According to r²SCAN+rVV10, Ra₂AgSb (Fm3̄m, cubic) has a volume of 38.0 Å³ per atom.

At the r²SCAN0 level, Cs7Rb(PF6)8 (R-3) shows a net moment of 0.00 μB per atom.

According to DFT-r2SCAN, LiCu₂F₆ (C2, monoclinic) has a volume of 10.1 Å³ per atom.

According to DFT-HSE06, elpasolite Cs2NaYF6 (Fm-3m) has a net moment of 0.00 μB per atom.

At the DFT (LDA) level, LaPt₄Pb₁₂ (Im3̄, cubic) shows an energy of formation of -0.16 eV per atom.

According to DFT-r2SCAN, Ba3Tm2O6 (R3) has an energy of formation of -3.02 eV per atom.

According to DFT-r2SCAN, Mn₃Cu₃SbAs₂ (P6̄2m, hexagonal) (remark: the magnetic order is undecided) has a net moment of 0.54 μB per atom.

According to DFT-r2SCAN, Rb₃Au₂Br (Cmmm, orthorhombic) has an energy of formation of -0.86 eV per atom.

According to DFT-HSE06, HfSnO₃ (R3m, rhombohedral) has a theoretical least direct gap of 3.70 eV.

According to DFT-r2SCAN, NaLi₃Si₄F₂₀ (I4₁/a, tetragonal) has a density of 2.85 g/cm³, an energy above competing phases of 47 meV/atom and a cohesive energy of 4.83 eV/atom.

According to DFT-PBE, Ac2TeI2 (R-3m) has a depth of a free layer's highest filled level below the vacuum's of 3.54 eV, a step in the vacuum level across a free layer of 0.00 eV, a theoretical excess of a free layer's band gap over the crystal's of 0.00 eV, a net moment of a free layer of 0 μB per nm² and an exfoliation energy of 0.60 meV/Å².

At the DFT-r2SCAN level, VCo₃B₆ (Amm2, orthorhombic) shows a net moment of 0.00 μB per atom.

At the DFT-PBE level, Fe₂WO₆ (P4₂/mmc, tetragonal) shows a density of 2.12 g/cm³, an energy above competing phases of 161 meV/atom and a cohesive energy of 5.62 eV/atom.

At the DFT-HSE06 level, AgMgF₃ (R3̄c, rhombohedral) shows a theoretical least direct gap of 4.68 eV, a density of 5.15 g/cm³ and an energy above competing phases of -17 meV/atom.

According to DFT-PBE, alpha-SnSe (Pnma) has a density of 5.80 g/cm³, an energy above competing phases of -102 meV/atom and a cohesive energy of 3.33 eV/atom. Experimentally, SnSe (Pnma) has a density of 6.179 g/cm³ and a cohesive energy of 619 kJ/mol, or 3.21 eV per atom (heats of formation).

At the DFT-r2SCAN level, Na₃NiO₃ (P3̄m1, trigonal) shows an energy of formation of -1.31 eV per atom.